Compound  Space group  Case  Method  Remark  Result
BeTe (beryllium telluride)  No. 216  (100) facet, 19.8 Å thick slab, stepped cleavage, 5.66 × 5.66 Å surface cell, Be atom 1.54 Å below the topmost atom  r²SCAN  the clean faces are a reconstruction, which may need heat to form; may depend on the slab's thickness  q_Bader 1.51 e; closest Be-Te contact 2.463 angstrom
cubic diamond (carbon)  -  Al at a substitutional site complexed with the C self-interstitial, charge 0, spin 1/2, about C1 symmetry, nucleus: C with 4 C at 1.52 to 1.56 Å, 2.26 Å from the atom with the most spin  r2SCAN on HSE06 geometries  in a test radical the isotropic part was over 25% off the all-electron value  isotropic ¹³C hyperfine coupling constant 42.8 MHz; dipolar ¹³C hyperfine coupling constant T (A∥ = a_iso + 2T) 4.01 MHz
V_N–Cl pair near the Al2O3/Al0.25Ga0.75N(0001) heterointerface  -  depth 1.5 Å in the Al0.25Ga0.75N, Ga-polar (0001) face against Al2O3, interface 1  r²SCAN  one site in one model; the same calculation in HSE06 missed its lab check  (+2/0) charge transition level above the VBM of Al0.25Ga0.75N 2.76 eV
single chlorine adatom on a free-standing 2H-WSe2 monolayer compressed biaxially by 2%  -  -  dielectric-dependent range-separated hybrid r2SCAN  a charge is only barely stable; such values missed their lab check  transition level ε(0/+) measured from the VBM 0.01 eV; transition level ε(0/+) measured down from the CBM 2.66 eV; ε(+1/0) vs. vacuum -5.69 eV
W substituting for Zn, with H added, near the a-Al2O3/a-InGaZn4O7 interface  -  0.0 angstroms inside the Al2O3 (amorphous) from interface 1  HSE06  one site in one model; the passivant doesn't stay bonded at the defect; its depth differs with its charge  M_tot (spin) for charge state +1 0.00 Bohr magnetons
2H-MoTe2:S (P63/mmc, 6.25% Te-site substitution, [S] = 1.6×10²¹ cm⁻³)  -  bulk layered structure, periodically repeated neutral impurities, r2SCAN+rVV10 lattice of the pure host, spin-orbit coupling not included  r2SCAN on r2SCAN+rVV10 geometries  not checked against measurements  number of free charge carriers in the host bands per impurity atom 0.00
the gas-phase ion-pair formation e⁻ + CoH(cod) → CoH⁻ + cod⁺ + e⁻  -  cod: 1,5-cyclooctadiene  ωB97M-V//ωB97X-D3(BJ)  not checked against measurements; a ground state's spin is unsure  minimum energy thermochemically required for the reaction at 0 K 9.52 eV
hydroxylated α-quartz SiO2(0001) (9.7 geminal OH/nm²)  -  surface O atom (bonded to Si, and to Si of the adsorbate; accepting an H bond from O; 0.2 Å above the adsorbate-free surface's top heavy atom) beside the adsorbed product of the step O-H* + Si2Cl6 → O-Si(SiCl3)Cl2* + HCl (SiCl3 = trichlorosilyl), areal coverage of 0.70 per square nanometer  r2SCAN ΔSCF on r2SCAN+rVV10 geometries  its lab check passed, but had no case like this; the product may have lower forms  O 1s BE (vs. E_vac of the adsorbate-free surface, one-point calibration to experiment) 538.27 eV; O 1s core-level shift with respect to the substrate line 0.26 eV; initial-state term of ΔE_B(O 1s) relative to the substrate line 0.54 eV; final-state component of the O 1s CLS (referenced to the substrate line) -0.28 eV
reaction SiH3CH3* → CH3* + SiH3* on Si-terminated Mo3Si(110) precovered with 7.4 CH3 per nm²  -  surface cell area 1.35 nm²  optB88-vdW//rev-vdW-DF2  the same calculation in rev-vdW-DF2 missed its lab check on clean surfaces' barriers; the layer rearranges into a higher form than its reference, and a lower one may exist; the layer has a lower arrangement that the search missed  forward activation barrier from the adsorbed reactant 0.89 eV
amorphous indium gallium zinc oxide with an atomic ratio of In:Ga:Zn = 1:3:6  -  O atom (neighbours Ga at 1.86 Å (which has 4 O), Zn at 2.02 Å (4 O), Zn at 2.03 Å (4 O), Zn at 2.11 Å (4 O)), defect-free, melt-quenched sample 8  LAK ΔSCF on r2SCAN geometries  not checked against measurements; a learned potential made the glass  ΔE_B(O 1s) with respect to the pristine-film O average 0.43 eV
amorphous InGaZnO4  -  reaction Ga-O + HBr → Ga-Br + H-O of one molecule with one Ga-O bond, at one 1.84 Å bond picked as typical, with the attacked Ga bonded to 4 O, and the leaving O to 2 Ga and 1 Zn at angles of 118° and 122° to the bond  PBE0-D3(BJ) on r2SCAN+rVV10 geometries  a learned potential made the glass  computed HOMO–LUMO gap at Γ of the initial molecule-free cell 3.24 eV
the aqueous cleavage of the Ti-O bond of Ti(OH)3-OTi(OH)3 (a cluster model of TiO2) by HF  -  4 further explicit waters, etchant at 1 mol/L, a path on which the metal first binds the new group  ωB97M-V/SMD//B3LYP-D4  this method missed its lab check; includes the metal's uptake of water; the metal may hold too few waters; forms with a further bridge, which can be much lower, were left out  reactant-complex free energy at 25 °C, referenced to the free reactants -4.5 kJ/mol; G(TS1) − G(separated reactants) for Ti–F formation at 25 °C 6.2 kJ/mol; ΔG of the intermediate vs. separated reactants (bond intact, new ligand other than H2O on the metal, 25 °C) -47.7 kJ/mol; ΔG of TS2 vs. separated reactants (Ti–O cleavage, 25 °C) -5.8 kJ/mol; Gibbs free energy of the product complex relative to the separated reactants at 25 °C -11.6 kJ/mol